Calculations on an ultrathin sheet of MoW3S2Se6 with PW91 (remark: doubtful) yield a conduction band minimum below the vacuum level of 3.6 eV. With LDA, we obtain for an ultrathin sheet of Pt3S3Te2Se (both in-plane lattice constants changed by -1%) (remark: doubtful) a conduction band minimum below the vacuum level of 4.2 eV. Calculations on an ultrathin sheet of HgBr2 with r2SCAN yield a conduction band minimum below the vacuum level of 4.8 eV. With HSE06, we obtain for a sheet of GeSb2SeTe3 (remark: doubtful) a conduction band minimum below the vacuum level of 4.9 eV. With LDA, we obtain for an ultrathin sheet of CdSeMoO6 a conduction band minimum below the vacuum level of 5.4 eV. Calculations on an ultrathin sheet of LiAlI4 (lattice fixed to that of LiFeI4) with PBE yield a conduction band minimum below the vacuum level of 4.2 eV. With PBE, we obtain for an ultrathin sheet of CoNiBr4 a conduction band minimum below the vacuum level of 5.6 eV. Calculations on a sheet of W2Se3Te (+3% uniaxial strain in its plane, at right angles to a shortest lattice vector) with r2SCAN (remark: doubtful) yield a conduction band minimum below the vacuum level of 3.9 eV.